Computed values

compound & case & method & remark & core-level Al 2p3/2 binding energy (from the vacuum level of the adsorbate-free surface, calibrated to one measured line) [eV] \\
\hline
bare, unpassivated (0001) surface of the α polymorph of Al2O3 & surface Al atom (bonded to 3 O, and to F of the adsorbate; 0.2 Å above the adsorbate-free surface's top heavy atom) beside intact adsorbed CH2F2, adsorption density 0.73 nm⁻² & PBEsol ΔSCF on r2SCAN+rVV10 geometries & its lab check passed, but had no case like this; its calibration, in a metal, may not carry over & 78.84 \\